Task: estimate the r2SCAN result for a neutral P vacancy in As1 Be1 Ge1 P1 (#24) (64 atoms/cell).
Answer: theoretical largest gap near EF 0.284 eV and theoretical energy separation between the highest filled and lowest empty states 0.174 eV

Task: estimate the r2SCAN result for a neutral Ac-on-K antisite in Ac1 K1 Se1 Te1 (#160) (28 atoms/cell) (remark: doubtful).
Answer: total spin moment per cell 0.252 Bohr magnetons and maximum site-projected spin moment 0.026 Bohr magnetons

Task: estimate the r2SCAN result for the (100) Ag1 Ba1 Te3 V1 surface (#11) (7.8 Å slab).
Answer: VBM depth below vacuum 4.61 eV

Q: What does LAK give for Mn substituting for Cr in MoCr4Pt (F-43m) (1 in 16) (remark: doubtful: it includes the strain energy of another functional's geometry)?
A: The substitution energy is 0.14 eV.

Task: estimate the r2SCAN+D3(BJ)-ATM result for Sc2 Se3 (#11).
Answer: ΔHf -1.96 eV per atom

Task: estimate the LDA result for Sc4BiSe3 (I4/mmm) (remark: doubtful: it includes the strain energy of another functional's geometry).
Answer: ΔHf -1.45 eV per atom

Q: What does HSE06 give for Sc4As3Te (P63/mmc)?
A: The C33 is 143.9 GPa, the C44 is 69.73 GPa and the Poisson's ratio from the Hill-averaged bulk and shear moduli is 0.229.

Q: What does PET-OMAD-S (machine-learned potential) give for Ag1 Ca1 Pd1 Zn1 (#160)?
A: The mean atomic volume is 20.0 A^3/atom.

Task: estimate the r2SCAN result for a neutral La-on-Y antisite in La5Y3Sb8 (R-3m) (32-atom cell).
Answer: average outward breathing displacement of the defect's nearest neighbours 0.074 Å and maximum host-atom displacement 0.075 Å

Task: estimate the HSEsol result for Ni1 Ta8 (#139).
Answer: theoretical bandgap 0.00 eV

Task: estimate the PET-MAD-S 1.6 (machine-learned potential) result for neutral interstitial Sr in In1 Pd2 Sr1 (#166) (32-atom cell, chemical potentials of the pure elements).
Answer: defect formation energy 1.07 eV

Q: What does r2SCAN+D3(BJ) give for S at the I position (2-fold site) in I4 Po1 (#2) (1 out of 24)?
A: The substitution energy is 1.62 eV.

Task: estimate the PBEsol result for Cl at the Si position in Mg2 Si1 (#225) (1 out of 16).
Answer: theoretical energy separation between the highest filled and lowest empty states 0.000 eV

Task: estimate the HSE06 result for Ca2 Pt1 Si1 (#11).
Answer: theoretical bandgap 0.00 eV

Q: What does vdW-DF-C09 give for the (010) Ba1 Cu1 Se3 Y1 surface (#11) (4.1 Å slab)?
A: The electron affinity is 2.51 eV.

Task: estimate the HSE06 result for In at the Sn position in P1 Sb3 Sn2 Zn2 (#5) (1 out of 8).
Answer: substitution energy 0.17 eV

Q: What does r2SCAN+D3(BJ) give for the (010) surface of Sc2S3 (C2/c) (21.7 Å film)?
A: The VBM depth below vacuum is 5.89 eV.

Task: estimate the PBEsol result for a neutral In vacancy (site 4 of 7) in Al1 As1 In7 P7 (#6) (32 atoms/cell) (remark: doubtful).
Answer: total spin moment per cell 0.223 Bohr magnetons and maximum site-projected spin moment 0.038 Bohr magnetons

Q: What does r2SCAN+rVV10 give for Ag substituting for Zn (site 2 of 3) in Ba2Au3Zn4Sn (C222) (1 in 12)?
A: The density of states within about 0.4 eV of the Fermi energy is 0.460 states/eV per atom.

Q: What does PBEsol give for Ta at the vanadium position in Al4 O7 V1 (#63) (1 out of 4) (remark: doubtful: the moment doesn't fit the electron count, so bands are partly filled on this k-mesh)?
A: The total spin moment per cell is 6.317 Bohr magnetons and the maximum site-projected spin moment is 2.265 Bohr magnetons.

Q: What does r2SCAN give for a neutral Ge vacancy (next to 4 Ni and 4 Pt) in Ge4 Ni3 Pt3 (#38) (30-atom cell, chemical potentials of the pure elements)?
A: The defect formation energy is 1.63 eV.

Q: What does BEEF-vdW give for the (110) epsilon-Ti₂N surface (3.5 Å slab) (remark: doubtful: it includes the strain energy of another functional's geometry)?
A: The γ_surf is 2.41 J/m^2.

Q: What does PBEsol give for Pb at the Ga position in Ga1 O4 Zn3 (#121) (1 out of 4)?
A: The density of states within about 0.4 eV of the Fermi energy is 0.091 states/eV per atom.

Task: estimate the r2SCAN result for Mg1 O16 W4 Zn3 (#5).
Answer: enthalpy of mixing ΔH_mix from the P2/c end members ZnWO₄ and MgWO₄ -0.254 meV/atom

Task: estimate the HSE06 result for a neutral Ge-on-Si antisite (site 1 of 5) in Ge7 Si5 (#6) (24 atoms/cell).
Answer: theoretical largest gap near EF 1.075 eV and theoretical energy separation between the highest filled and lowest empty states 1.075 eV

Q: What does vdW-DF-cx give for Ga1 Ir2 Si1 Sr2 (#99)?
A: The mean atomic volume is 22.3 A^3/atom.

Task: estimate the r2SCAN result for a neutral Pt vacancy (site 2 of 3) in Ni7 Pd1 Pt3 (#1) (33 atoms/cell).
Answer: density of states within about 0.4 eV of the Fermi energy 1.007 states/eV per atom, DOS spin polarization near EF -68.14 %, total spin moment per cell 21.2 Bohr magnetons and maximum site-projected spin moment 0.965 Bohr magnetons

Q: What does HSE06 give for the (110) Fe1 Ni1 Zn2 surface (#123) (5.5 Å slab) (remark: doubtful: it includes the strain energy of another functional's geometry)?
A: The γ_surf is 1.56 J/m^2.

Task: estimate the HSE06 result for Mn12Ge2SnSi (Fm-3).
Answer: net magnetization 2.94 μ_B/atom

Task: estimate the r2SCAN result for a neutral Zn vacancy in Mg1 Se4 Zn3 (#215) (32-atom cell, chemical potentials of the pure elements).
Answer: defect formation energy 3.99 eV

Q: What does PBEsol give for Al substituting for V in InVO4 (Cmcm) (1 in 6)?
A: The theoretical energy separation between the highest filled and lowest empty states is 0.306 eV.

Q: What does MACE-MPA-0+D3(BJ) (machine-learned potential) give for Sb substituting for Cd in Ag2CdSiSe4 (I-42m) (1 in 4)?
A: The substitution energy is 1.71 eV.